Calculated properties

| Formula | Space group | System | Theory | Cubic anharmonicity of the forces at classical thermal amplitudes as a percentage of the harmonic term | Percentage contribution of four-phonon processes to the scattering of heat-carrying phonons | Coherences' conductivity κC as a percentage of total lattice thermal conductivity |
|---|---|---|---|---|---|---|
| rhombohedral InP2S6 | R3 | evaluated at temperature T = 300 K | r2SCAN+rVV10 | 19 | 7 | 3 |